According to HSE06-D3(BJ)//r²SCAN+rVV10, the reaction Co* + 2 Cl* + DME(g) → CoCl2(DME)(g) (DME = 1,2-dimethoxyethane) at the added Co atom (originally bonded to 4 Cl) on CoCl2 (10-14) with one CoCl2 unit added (lateral cell area of 1.49 nm²) (remark: not checked against measurements) has a net reaction energy per atom removed of 0.01 eV.

According to r²SCAN ΔSCF on r²SCAN+rVV10 geometries, an O atom (bonded to C; accepting an H bond from O) of intact adsorbed hexafluoroacetylacetone (enol) on pristine MgO(100) (surface coverage 0.71 nm⁻²) (remark: not checked against measurements; at best metastable, as a reacted form is lower; a bond of the surface opens) has an O 1s CLBE shift referenced to the O bonded to C in the free Hhfac molecule of -3.21 eV, an initial-state part of the O 1s shift (relative to O bonded to C in gaseous Hhfac) of -2.35 eV and a final-state (screening) contribution to the O 1s core-level binding-energy shift relative to O bonded to C in gaseous Hhfac of -0.86 eV.

At the rev-vdW-DF2 level, Al(CH3)2 adsorbed on Al/Ir-terminated IrAl(110) precovered with 3.9 Al per nm² (1.02 nm² cell) (remark: this method missed its lab check on clean surfaces) shows an E_form (ref. Al(s), CH4(g), H2(g)) of -0.26 eV and a change in E_ads with respect to the pristine surface (positive = less strongly bound) of 0.22 eV.

According to PBEsol ΔSCF on r²SCAN+rVV10 geometries, an N atom (in C9H17HfN2; bonded to 2 C and Hf, and to Al of the surface; one of 2 alike) of reacted HfCp(NMe2)3 (split into C9H17HfN2 (on Al and N) and C2H6N (on Al)) on pristine AlN(10-10) (surface coverage 0.59 nm⁻²) (remark: not checked against measurements; other products may be lower) has a nitrogen 1s core-electron binding-energy shift relative to N bonded to 2 C and Hf in gaseous HfCp(NMe2)3, averaged over 3 such atoms of 0.81 eV.

According to RPBE at r²SCAN's lattice, Y_Zr-C_O in monoclinic zirconium(IV) oxide (charge +3, at a 3-fold site of O, C1 symmetry, local vibrational mode: the 3rd highest of 3) (remark: its lab check passed, but had no case like this) has a vibrational frequency in the harmonic approximation of 838 1/cm.

According to DD-PBE0, interstitial O in amorphous Ga2O3 (at a site where it rests at charge 0 as a peroxide ion, with O bonded to Ga at 1.93 Å, Ga at 1.95 Å, and O bonded to Ga at 1.93 Å, Fermi level at the conduction band minimum, against ½O2) (remark: a learned potential made the glass; not checked against measurements, and a related check on crystals missed; a single hole may be bound too weakly; one site in one model; includes a lasting rearrangement of the glass) has a formation energy of the defect in the -1 charge state of -0.81 eV.

At the B3LYP-D4/C-PCM level, first intermediate, Si-Ge oxidation of SiH(GeH3)(OH)-GeH3 (SiGe cluster) by H2SO5, aq. (3 further explicit waters, etchant at 1 mol/L, its parts already together, multistep oxidation; at this point: adduct) shows an internuclear distance of the scissile Si–Ge bond to the leaving group of 2.393 angstrom.

At the r2SCAN level, an N vacancy near the interface of Si3N4 deposited on the polar faces of Al0.25Ga0.75N (1.4 Å into the Al0.25Ga0.75N from interface 1, the metal face, (0001), of Al0.25Ga0.75N against Si3N4, site bonded to 4 Ga) (remark: one site in one model; the same calculation in HSE06 missed its lab check) shows an effective correlation energy U for defect charge q = +2 of -0.10 eV, an effective correlation energy U for defect charge q = +1 of 2.57 eV and an effective correlation energy U for defect charge q = 0 of 0.30 eV.

At the r²SCAN+rVV10 with HSE06 band edges level, the Pb_Mo defect in rhombohedral moly disulfide (under the most favourable growth conditions for the dopant, Δμ_Pb = -1.34 eV and Δμ_Mo = -2.97 eV relative to the elemental phases) (remark: an unsure finite-size correction; not checked against measurements) shows a formation energy E_f of the defect with charge -4 for a Fermi level at the top of the valence band of 10.34 eV.

According to HSE06 + transition-state theory with a kT/h prefactor, a Si dangling bond (backed by two Si and one Ge, a model of the Pb1 centre) near the interface of SiO2 on Si0.75Ge0.25(001) strained to Si (1.0 Å into the Si0.75Ge0.25 from interface 1, total charge 0, reaction: Si-F + H2O → Si-OH + HF) (remark: one path at one site in one model; a higher saddle may be missing; not checked against measurements) has a log10 of the zero-point-energy-corrected forward reaction frequency in Hz (s⁻¹) at 125 °C of -4.7, a log10 of the zero-point-energy-corrected forward reaction frequency in Hz (s⁻¹) at 400 °C of 2.8, a log10 of the reverse-reaction rate per second with zero-point vibrational energy correction, 125 °C of -0.5 and a log10 of the reverse-reaction rate per second with zero-point vibrational energy correction, 400 °C of 5.2.

At the r2SCAN level, Au on Si's site next to interstitial vanadium (V, which isn't a vacancy) in diamond cubic Si (space group Fd-3m) (net spin 1 μB at charge +1 and 2 μB at charge 0) (remark: may be a broken-symmetry spin state; such values missed their lab check) shows an E_rel (q = +1, from the q = 0 geometry) of 0.03 eV, a Huang–Rhys factor in charge state +1, starting from the geometry of charge state 0 of 1.4, an effective mode energy in charge state +1, one-dimensional +1/0 configuration coordinate of 18 meV, an E_rel (q = 0, from the q = +1 geometry) of 0.03 eV, a Huang–Rhys factor in charge state 0, starting from the geometry of charge state +1 of 1.7 and an effective mode energy in charge state 0, one-dimensional +1/0 configuration coordinate of 18 meV.

According to r2SCAN, InAs:B (F-43m, N_B = 2.8×10²⁰ cm⁻³, 1.56% of In sites) (periodic dopant array, charge state q = 0, cell fixed to the undoped r2SCAN+rVV10 lattice, no SOC) (remark: the same calculation in HSE06 missed its lab check) has a computed shift in bandgap energy from the undoped to the doped crystal (host-like band edges) of -0.062 eV.

According to HSE06 on r²SCAN+rVV10 geometries, Hf0.5Zr0.5O2, polar orthorhombic phase (Pca21) (polar-phase (011) in-plane lattice, ε_∥ = -2%, this phase in its lowest-energy epitaxial orientation, single quasirandom Hf16Zr16O64 supercell) (remark: not checked against measurements) has a computed band gap of 5.7 eV.

According to r2SCAN, S_C-S_C in diamond (carbon) (charge 0, C2h but nearly D3d symmetry, atom: the other of the defect's two S, with 1 S and 3 C as neighbours) has a largest wavenumber from the one-atom partial Hessian (rest of the lattice frozen) of 1010 1/cm, a ν̃_E (intermediate-stiffness axis, all other atoms fixed) of 494 1/cm and a lowest vibrational wavenumber from the single-atom partial Hessian (all other atoms frozen) of 473 1/cm.

According to rev-vdW-DF2, the reaction TiCpCl* → Ti(Cp)* + Cl* on Si/Ti-terminated Ti5Si3(0001) (remark: this method missed its lab check; the program warned about an electronic state) has an energy barrier for the surface reaction from the adsorbed initial state of 0.44 eV.

At the rev-vdW-DF2 level, CH3C(CH3)NH adsorbed on Al-terminated NiAl(100) (remark: this method missed its lab check) shows a chemisorption or physisorption energy (negative if bound) of -2.49 eV and a formation energy w.r.t. CH4(g) + NH3(g) + H2(g) of 0.63 eV.

At the PBEsol level, the band of the antisymmetric C-H stretch of CH3 bonded to Si (10 modes per cell) at the reacting site after the step O-H* + SiMe3(NMe2) → O-SiMe3* + HNMe2 on α-cristobalite SiO2(101) surface with 2.4 trimethylsiloxy and 2.4 OH groups per nm² (lateral cell size 1.6 nm²) (remark: such values missed their lab check in r2SCAN+rVV10; one of several forms of this termination; the product may have lower forms) shows a harmonic vibrational frequency (intensity-weighted average) of 3041 1/cm.

According to PBEsol on r²SCAN geometries, the Bi_Si defect in dipalladium silicide (space group P-62m) (lowest-energy inequivalent site, rich limits bounded by the elemental phases or spontaneous vacancy formation, competing compounds not considered) (remark: not checked against measurements) has a heat of solution of bulk bismuth at the Pd-rich limit of -0.39 eV and a heat of solution of bulk bismuth at the Si-rich limit of 1.91 eV.

According to HSE06 on r²SCAN geometries, an O atom (bonded to 1 Ga and 2 Zn; to 1 Ga and 3 Zn without the defect; 1.75 Å from the defect) at interstitial H (charge +1; as a hydroxyl; nearest metals Zn at 2.3 Å, Ga at 2.4 Å, Zn at 2.5 Å, Ga at 2.6 Å and Zn at 3.1 Å) in amorphous mixed oxide of indium, gallium and zinc in the atomic proportions 1:1:4 (remark: such values missed their lab check; a learned potential made the glass; includes a lasting rearrangement of the glass) has a C_Q (e²qQ/h) of ¹⁷O of 3.94 MHz.

At the PBEsol level, Cl diffusion along the Σ13 (510)[001] symmetric tilt grain boundary in bcc Mo (remark: the same calculation in r2SCAN missed its lab check; may depend on the cell's width) shows an energy barrier for Cl interstitial or interstitialcy migration along [1-50] of 2.99 eV.

According to optB88-vdW on rev-vdW-DF2 geometries, an ordered monolayer of the phosphonic acid C11H25O3P (R-PO(OH)2 → RPO3H* + ½ H2, R = undecyl) on bare Ni(111) (3.85 molecules per nm², 1 per cell) (remark: not checked against measurements; uncertain by about 0.2 μB) has an adsorption-induced change in the spin magnetic moment of the ferromagnetic slab of 0.2 μB per molecule.

At the HSE06 level, a Si dangling bond (backed by three Si, a centre of the Pb family) with added F near the interface of HfO2/SiO2 on Si(110) (0.6 Å into the Si from interface 4, the lower (110) face of Si against SiO2) (remark: one site in one model; shallow levels aren't counted; a lower structure may be missing) shows a stable charge q for E_V ≤ E_F ≤ E_C of Si of 0.00 e.

According to PBEsol, ZrB2 (space group P6/mmm) (AlB2-type structure, in tension along [0001], other stresses relaxed) has a true stress at 30% elongation of 57.8 GPa, a true stress at 32.5% elongation of 58.0 GPa, a true stress at 35% elongation of 57.7 GPa, a true stress at 37.5% elongation of 56.9 GPa and a true stress at 40% elongation of 56.0 GPa.

At the RPBE on r²SCAN geometries level, one impact of a neutral 15 eV Ar atom on clean Ge(100)-p(2×2) with buckled dimers (normal incidence, aimed 0.1 Å from the topmost Ge atom, impact parameters 0.10 Å to top-layer Ge and 1.87 Å to Ge lying 1.6 Å below the top, slab temperature 0 K, at maximum force on the projectile) (remark: not checked against measurements; one trajectory, not a mean) shows a potential energy U, with U = 0 for the slab at rest and the projectile infinitely far away of 9.88 eV.

At the HSE06 level, Na on Zn's site next to S on O's site in wurtzite ZnO (space group P63mc) (charge 0, spin 1/2, about C3v symmetry, nucleus: Zn with 3 O at 1.93 to 1.96 Å and 1 S at 2.28 Å, 2.28 Å from the atom with the most spin, mean of 3 alike) (remark: this charge is never the stable one; the isotropic part lacks core polarization) shows a ⁶⁷Zn isotropic hyperfine interaction A_iso of -12.6 MHz and an axial component (A∥ − A_iso)/2 of the ⁶⁷Zn hyperfine tensor of -1.35 MHz.

According to LAK on r²SCAN geometries, a Zn atom (neighbours O at 1.98, 1.98, 2.03 and 2.05 Å; nearest metal Zn at 3.04 Å; 2.46 Å from the defect) at an O vacancy (charge +2; the missing O was bonded to 3 In and 2 Zn; nearest metals In at 2.3 Å, Zn at 2.5 Å, In at 2.5 Å, Zn at 2.5 Å and In at 2.6 Å) in amorphous mixed oxide of indium, gallium and zinc in the atomic proportions 4:1:1 (remark: such values missed their lab check; a learned potential made the glass; includes a lasting rearrangement of the glass) has a ⁶⁷Zn quadrupolar coupling constant C_Q of 17.6 MHz and an asymmetry parameter of the nuclear quadrupole interaction of 0.63.

At the r²SCAN+rVV10 level, a loss peak (mostly the O-H stretch of OH bonded to Hf) in the infrared difference spectrum (after less before, reacting groups only, field normal to the surface, 20 cm-1 line width) of the step O-H* + O-MoO2Cl* → (O)2MoO2* + HCl (earlier: MoO2Cl2 binds at O-H and loses Cl as HCl) on (-111) facet of monoclinic HfO2 hydroxylated to 2.3 terminal and 2.3 bridging OH sites per nm² (lateral cell size 1.3 nm²) (remark: such values missed their lab check in r2SCAN+rVV10; other bonds also changed, which the equation doesn't show; the product may have lower forms) shows a vibrational frequency in the harmonic approximation of 3812 1/cm.

At the LDA on r²SCAN+rVV10 geometries level, the short-circuited ZrB2(0001)/Pca2_1-Hf0.5Zr0.5O2(001)/ZrB2(0001) heterostructure with each electrode terminated by its Zr plane (8 cation planes thick, ordered alloy, AlB2-type ZrB2 strained to fit the film, abrupt single-domain model, polarization counted from cubic fluorite, polarized from bottom to top, with one O moved from the film's outermost layer into the electrode at the top interface, one per 79 Å², neutral cell) (remark: the same calculation in r2SCAN+rVV10 missed its lab check; the moved atom left the layer that it was put in; the film became distorted at an interface) shows a total-energy change for uptake of that oxygen atom by the electrode of 0.10 eV.

According to HSE06 on r²SCAN geometries, an In atom (bonded to 6 O at 2.09 to 2.50 Å) in amorphous mixed oxide of indium, gallium and zinc in the atomic proportions 3:1:1 (pristine, quenched model 8) (remark: such values missed their lab check, which had only other elements; a learned potential made the glass) has a quadrupole coupling constant C_Q of ¹¹⁵In of -252 MHz.

At the r²SCAN with half a core hole level, an O atom (neighbours Ga at 1.83 Å (which has 4 O), Ga at 1.91 Å (4 O), Zn at 2.00 Å (5 O); 2.59 Å from the defect) at an O vacancy (charge 0; the missing O was bonded to 3 Ga; nearest metals Ga at 1.5 Å, Ga at 1.8 Å, Ga at 2.4 Å, Zn at 3.2 Å and Ga at 3.5 Å) in amorphous Ga-Zn oxide (Ga:Zn = 5:1) (1 eV broadening, energy scale calibrated to ZnO's measured peak) (remark: such values missed their lab check; a learned potential made the glass) shows an O K-edge XAS peak position (5th of 5 peaks) of 547.0 eV.

At the r²SCAN+rVV10 + spin-orbit coupling level, substitutional CO on the S site in freestanding single-layer 1T-HfS2 (remark: such values missed their lab check) shows an E(-1/-2) - E_VBM of 1.29 eV, an E_CBM - E(-1/-2) of 0.27 eV and a charge-state transition energy E(-1/-2) on the absolute vacuum scale of -5.35 eV.

According to LDA, B-doped rock-salt MgO with 2 Mg vacancies (4 B for Mg in 16 formula units) (lowest-energy configuration found, zero stress, space group Cm, pseudocubic axes with a ≤ b ≤ c) (remark: not checked against measurements; the rock-salt cell is partly reconstructed; includes local shifts around the defects) has a mean polar displacement Δ_Mg along a of 0.084 angstrom, an average polar shift of Mg in the b direction of 0.124 angstrom, an average c-axis polar displacement of magnesium atoms of 0.212 angstrom and a polarization estimated from nominal ionic charges of 65.9 μC/cm².